First-principles data

Ir_Sr (9-fold site) in n = 2 Ruddlesden–Popper O₇Sr₃Ti₂ (1 in 12) was studied in DFT-PBEsol, where its energy of substitution equals 8.49 eV.

Within hybrid DFT (HSE06), Cr_Ti in AlNTi₂ MAX phase (1 in 16) is found to have an energy of substitution of 2.00 eV.

In_Ge (site 5 of 5) in ordered Sn₀.₃₁₂₅Ge₀.₃₁₂₅Si₀.₃₇₅ (P3m1) (1 in 15) was studied in PET-OMat-S (machine-learned potential), where its energy of substitution equals 0.35 eV.

Within DFT-PBEsol, Fe_Ge in Bi₂Ge₃O₉ (P6₃/m) (1 in 6) (remark: doubtful: two programs disagree under PBEsol) is found to have an energy of substitution of 2.50 eV.

B substituting for Al (site 6 of 6) in Al6PAsSb4 (P1) (1 in 24) was studied in DFT-PBEsol, where its energy of substitution equals 2.10 eV.

Co substituting for Fe in Zr5FeSb3 (P63/mcm) (1 in 4) was studied in SevenNet-l3i5 (machine-learned potential), where its energy of substitution equals -0.31 eV.

Within hybrid DFT (HSE06), Ag_Hg (site 1 of 3) in ordered Cd₀.₆₂₅Hg₀.₃₇₅Se₀.₅Te₀.₅ (Pm) (1 in 6) (remark: doubtful: it includes the strain energy of another functional's geometry) is found to have an energy of substitution of 0.95 eV.

P_O in Cu₃O₄Y (Pm3̄n) (1 in 16) was studied in hybrid DFT (HSE06), where its energy of substitution equals 3.47 eV.